{"compound": "amorphous In-Zn-O with In:Zn = 1:1", "system": "O atom (neighbours In at 2.11 Å (which has 5 O), In at 2.30 Å (6 O), In at 2.31 Å (6 O), Zn at 2.45 Å (5 O)), pristine structure from quench run 2", "method": "HSE06 ΔSCF on r2SCAN geometries", "remark": "not checked against measurements; a learned potential made the glass", "O 1s binding energy relative to the average for oxygen in the defect-free film [eV]": -0.38}
{"compound": "Br–Pd pair (neutral atoms, isolated)", "system": "lowest electronic state found, relative to the separated-atom limit", "method": "scalar-relativistic CCSD(T)", "remark": "not checked against measurements", "potential energy of interaction with the atoms 0.45 Å apart [eV]": 3317.6, "potential energy of interaction with the atoms 0.6 Å apart [eV]": 1297.0, "potential energy of interaction with the atoms 0.7 Å apart [eV]": 773.0, "potential energy of interaction with the atoms 0.8 Å apart [eV]": 477.3, "potential energy of interaction with the atoms 0.9 Å apart [eV]": 294.5, "potential energy of interaction with the atoms 1 Å apart [eV]": 180.1}